Simulation summary

Crystal; Case; Method; Remark; Result
SiF3-adsorbed α-cristobalite SiO2 (101) surface, 4.9 single silanol groups/nm²; coverage 0.61 per nm², intact; r²SCAN+rVV10; "this method missed its lab check; at best metastable, as a reacted form is lower in r2SCAN+rVV10"; adsorption energy, defined as E(adsorbate/surface) − E(surface) − E(free adsorbate) -0.53 eV
MoO2F adsorbed on the Mo (111) facet; -; r²SCAN+rVV10//rev-vdW-DF2; the same calculation in rev-vdW-DF2 missed its lab check; "energy of adsorption (negative = exothermic) -7.24 eV; formation energy referenced to solid Mo and gas-phase HF, H2O and H2 -5.20 eV"
AlMe2Cl adsorbed on amorphous Al2O3 with 7.2 OH per nm²; coverage 0.90 per nm², intact; r²SCAN+rVV10; "not checked against measurements; one small patch, and a learned potential made the glass; counts from the monomer, though the vapour can be largely dimers; the surface is metastable, as it has a lower form; a bond of the surface opens"; adsorption energy, defined as E(adsorbate/surface) − E(surface) − E(free adsorbate) -2.25 eV
SiMe4 adsorbed on Si(100)-(2×1), with one H on each dimer atom; coverage 0.85 per nm², intact; rev-vdW-DF2//r²SCAN+rVV10; not checked against measurements; adsorption energy, defined as E(adsorbate/surface) − E(surface) − E(free adsorbate) -0.29 eV
CH4 adsorbed on the Ru (0001) facet; -; rev-vdW-DF2; this method missed its lab check; energy of adsorption (negative = exothermic) -0.13 eV
benzene adsorbed on hydroxylated monoclinic HfO2(-111), with 2.3 terminal OH and 2.3 bridging OH per nm²; coverage 0.76 per nm², intact; ωB97M-V//r²SCAN+rVV10; not checked against measurements; adsorption energy, defined as E(adsorbate/surface) − E(surface) − E(free adsorbate) -0.77 eV
Zr(NMe2)4 adsorbed on amorphous Si3N4 with 4.3 NH2 and 4.3 NH per nm²; coverage 0.86 per nm², intact; RPBE-D3//r²SCAN+rVV10; "not checked against measurements; partly dissociated, with a bond stretched by over 18%; one small patch, and a learned potential made the glass; the surface is metastable, as it has a lower form; a bond of the surface opens"; adsorption energy, defined as E(adsorbate/surface) − E(surface) − E(free adsorbate) -1.88 eV